Simulation summary

| Formula | Symmetry | Case | Method | Remark | Isotropic ²⁹Si hyperfine coupling a [MHz] | Axial ²⁹Si hyperfine coupling b (A∥ = a + 2b) [MHz] |
|---|---|---|---|---|---|---|
| 4H-silicon carbide | - | complex of interstitial fluorine and a vanadium-for-silicon substitution, 4H polytype, charge +1, spin 1/2, on the quasi-cubic site of Si, about C1 symmetry, nucleus: Si with 4 C at 1.87 to 1.89 Å, 3.22 Å from the atom with the most spin | PBEsol on HSE06 geometries | the isotropic part lacks core polarization | -7.72 | -0.37 |
| beta-silicon nitride | No. 176 | Nb_Si defect, charge -1, spin 1, about Cs symmetry, nucleus: Si with 4 N at 1.67 to 1.76 Å, 3.02 Å from the atom with the most spin, mean of 2 alike | DD-PBE0 on HSE06 geometries | the isotropic part lacks core polarization | -10.4 | 0.50 |
| alpha-quartz silicon dioxide | - | Kᵢ defect, charge 0, spin 1/2, about C1 symmetry, nucleus: Si with 4 O at 1.68 to 1.75 Å, with the most spin | DD-PBE0 on HSE06 geometries | this charge is never the stable one; the isotropic part lacks core polarization | -1190 | -45.7 |
| diamond cubic silicon | No. 227 | Se_Si–Sb_Si center, charge 0, spin 1/2, about C3v symmetry, nucleus: Si with 3 Si at 2.33 to 2.34 Å and 1 Se at 2.42 Å, with the most spin, mean of 3 alike | HSE06 | probably depends on the cell's size; the isotropic part lacks core polarization | -22.2 | -11.0 |
| zirconium orthosilicate | No. 141 | N_O–F_O center, charge +1, spin 1/2, about Cs symmetry, nucleus: Si with 3 O at 1.62 to 1.63 Å and 1 N at 1.74 Å, 1.74 Å from the atom with the most spin | HSE06 | the isotropic part lacks core polarization | 33.7 | 1.01 |
| zinc-blende SiGe | F-43m | Ga on Si's site next to Ga on Si's site, an ordered alloy, charge -1, spin 1/2, about C2v symmetry, nucleus: Si with 4 Ge at 2.37 to 2.41 Å, 2.37 Å from the atom with the most spin, mean of 2 alike | PBEsol on HSE06 geometries | the cell is far too small for this state; the isotropic part lacks core polarization | 2.38 | -0.93 |
| baddeleyite (zirconium dioxide) | - | Oᵢ–Si_Zr center, charge +1, spin 1/2, about C1 symmetry, nucleus: Si with 6 O at 1.73 to 1.87 Å, part of the defect, 1.85 Å from the atom with the most spin | PBEsol on HSE06 geometries | the isotropic part lacks core polarization | 16.1 | -0.41 |
| disilicon dinitride oxide | No. 36 | Cr_Si defect, charge -1, spin 3/2, about C1 symmetry, nucleus: Si with 1 O at 1.63 Å and 3 N at 1.68 to 1.74 Å, 3.17 Å from the atom with the most spin | DD-PBE0 on HSE06 geometries | the isotropic part lacks core polarization | -8.64 | -0.78 |